Calculated properties

compound & symmetry & system & theory & CBM effective mass [m₀] \\
\hline
monoclinic Ge$_{2}$COS & Cc & -0.75% (001) biaxial strain & PBE & 0.37 \\